First-principles data

1. free-standing Hf0.5Zr0.5O2 slab (parent phase: non-polar orthorhombic Pbcn, orientation: (101), cation layers: 5), indices based on a 4.9 × 5.7 × 5.2 Å unit cell, layered Hf/Zr ordering, bare surfaces: PBEsol on r²SCAN+rVV10 geometries (remark: not checked against measurements; it may have no barrier to the lower form; only metastable) surface energy (mean of both faces) 1.54 J/m², energy difference E − Em (m: bulk monoclinic P21/c phase) 932.8 meV per cation, absolute electrostatic potential energy difference between the vacuum regions on either side of the slab 0.34 eV